Calculated properties

titanium carbide (TiC) (Fm-3m, cubic), bound I–vacancy pair, with the vacancy on the C site,, I next to 6 Ti and 12 C
functional: r²SCAN
remark: rough, from a coarse k-mesh
relaxation volume: 21.1 Å^3

hafnium silicate (HfSiO4) (I41/amd, tetragonal), Co interstitial defect, in the lowest form on its migration path
functional: r²SCAN
remark: a rival form or path lies close; not checked against measurements
relaxation volume of the defect with charge 0: 7.0 Å^3

wurtzite gallium nitride, defect pair of a Mn-for-Ga substitution and a P-for-N substitution, in its lowest form at each charge
functional: r²SCAN
remark: not checked against measurements
relaxation volume in charge state +1 with the Fermi level at the valence band maximum: 12.7 Å^3
relaxation volume in charge state +1 with the Fermi level at the conduction band minimum: 18.4 Å^3
strain derivative of the defect formation energy, dE_f/dε, for biaxial tension in the (001) plane, q = +1, EF at the VBM: -330 meV/%
dE_f/dε for uniaxial stress ∥ [100] (ε > 0 in tension, q = +1, EF = E_VBM, min. over orientations): -155 meV/%
max ∂E_form/∂ε for [100] uniaxial stress, tension positive, maximum taken over orientations, charge state q = +1, εF = VBM: -90 meV/%

c-boron nitride, defect pair of a Si-for-B substitution and a B vacancy, in its lowest form at each charge
functional: HSE06
remark: not checked against measurements
relaxation volume of the defect with charge 0: 7.7 Å^3
biaxial strain coefficient of the defect formation energy ((001) plane, tensile positive), lowest value over all orientations, charge state 0: -338 meV/%
largest (most positive or least negative) strain derivative of the formation energy among defect orientations, (001) biaxial tension, q = 0: -227 meV/%
strain derivative of the defect formation energy for uniaxial stress along [110] (tensile strain positive), charge state 0, minimum over defect orientations: -182 meV/%
strain sensitivity of the defect formation energy under [110] uniaxial tensile stress, signed maximum over orientations (q = 0): -111 meV/%

iridium monosilicide (IrSi) (Pnma, orthorhombic), I interstitial defect, another low site, I takes a site of Si and pushes that atom out, I next to 6 Ir and 3 Si, host Si displaced off the lattice sites, 0.13 Å from the nearest ideal Si site
functional: r²SCAN
remark: rough, from a coarse k-mesh
relaxation volume: 27.4 Å^3

monoclinic HfO2 (P21/c), La on Hf's site next to W on Hf's site, in its lowest form at each charge
functional: HSE06
remark: not checked against measurements
relaxation volume of the defect with charge 0: 8.8 Å^3

rhombohedral LaAlO3 (R-3c), Ca on La's site next to a vacancy of O, in its lowest form at each charge
functional: DD-r²SCAN
remark: rough, as the host's stress is far from linear; not checked against measurements
relaxation volume of the defect with charge 0: -3.2 Å^3

rutile germanium dioxide (P42/mnm, tetragonal), defect pair of an As-for-Ge substitution and a N-for-O substitution, in its lowest form at each charge
functional: HSE06
remark: not checked against measurements
relaxation volume in charge state +1 with the Fermi level at the valence band maximum: 1.1 Å^3
relaxation volume in charge state +1 with the Fermi level at the conduction band minimum: 9.6 Å^3

monoclinic zirconia, defect pair of a Ga-for-Zr substitution and a Nb-for-Zr substitution, in its lowest form at each charge
functional: DD-r²SCAN
remark: the pair may not be bound; not checked against measurements
relaxation volume in charge state -2 with the Fermi level at the valence band maximum: 1.2 Å^3
relaxation volume in charge state -2 with the Fermi level at the conduction band minimum: 0.6 Å^3

3C-silicon carbide (F-43m, cubic), defect pair of a Ge-for-Si substitution and a Si vacancy, in the lowest form on its migration path
functional: HSE06
remark: a rival form or path lies close; not checked against measurements
relaxation volume in charge state -1 with the Fermi level at the valence band maximum: 5.5 Å^3
relaxation volume in charge state -1 with the Fermi level at the conduction band minimum: 5.9 Å^3

zinc-blende GaAs (F-43m), Cu on Ga's site next to interstitial Li, in its lowest form at each charge
functional: HSE06
relaxation volume in charge state -1 with the Fermi level at the valence band maximum: 1.5 Å^3
relaxation volume in charge state -1 with the Fermi level at the conduction band minimum: -17.3 Å^3
strain derivative of the defect formation energy, dE_f/dε, for biaxial tension in the (001) plane, q = -1, EF at the VBM: -8 meV/%
dE_f/dε for uniaxial stress ∥ [110] (ε > 0 in tension, q = -1, EF = E_VBM, min. over orientations): -5 meV/%
max ∂E_form/∂ε for [110] uniaxial stress, tension positive, maximum taken over orientations, charge state q = -1, εF = VBM: -3 meV/%

cubic BAs (F-43m), As on B's site next to As on B's site, in its lowest form at each charge
functional: HSE06
remark: not checked against measurements
relaxation volume of the defect with charge 0: 33.3 Å^3
biaxial strain coefficient of the defect formation energy ((001) plane, tensile positive), lowest value over all orientations, charge state 0: -515 meV/%
largest (most positive or least negative) strain derivative of the formation energy among defect orientations, (001) biaxial tension, q = 0: -350 meV/%
strain derivative of the defect formation energy for uniaxial stress along [110] (tensile strain positive), charge state 0, minimum over defect orientations: -255 meV/%
strain sensitivity of the defect formation energy under [110] uniaxial tensile stress, signed maximum over orientations (q = 0): -123 meV/%

α-alumina, defect pair of a Cl-for-O substitution and a F-for-O substitution, in its lowest form at each charge
functional: HSE06
remark: not checked against measurements
relaxation volume of the defect with charge 0: 18.6 Å^3
rate of change of formation energy with (001) in-plane biaxial tensile strain at charge 0: -556 meV/%
strain derivative of the defect formation energy for uniaxial stress along [100] (tensile strain positive), charge state 0, minimum over defect orientations: -261 meV/%
strain sensitivity of the defect formation energy under [100] uniaxial tensile stress, signed maximum over orientations (q = 0): -128 meV/%

cubic indium oxide, defect pair of a Zn-for-In substitution and a Zn-for-In substitution, in its lowest form at each charge
functional: HSE06
remark: the pair may not be bound; not checked against measurements
relaxation volume in charge state -2 with the Fermi level at the valence band maximum: -5.0 Å^3
relaxation volume in charge state -2 with the Fermi level at the conduction band minimum: -16.9 Å^3
minimum dE_f/dε over defect orientations for biaxial tensile strain in the (001) plane, q = -2, EF at the VBM: 52 meV/%
largest (most positive) strain derivative of the formation energy among defect orientations, (001) biaxial tension, charge state -2, Fermi level at the valence band maximum: 58 meV/%
dE_f/dε for uniaxial stress ∥ [110] (ε > 0 in tension, q = -2, EF = E_VBM, min. over orientations): 9 meV/%
max ∂E_form/∂ε for [110] uniaxial stress, tension positive, maximum taken over orientations, charge state q = -2, εF = VBM: 26 meV/%

copper (Cu) (Fm-3m, cubic), vacancy-trapped bromine, Br next to 12 Cu
functional: r²SCAN
remark: rough, from a coarse k-mesh
relaxation volume: 12.6 Å^3

α-tantalum, substitutional P
functional: RPBE
remark: the same calculation in PBEsol missed its lab check
relaxation volume: -5.9 Å^3
dE_f/dε for biaxial strain in the (110) plane, tension positive: 67 meV/%
strain coefficient of the formation energy for uniaxial stress along [100], tension positive: 17 meV/%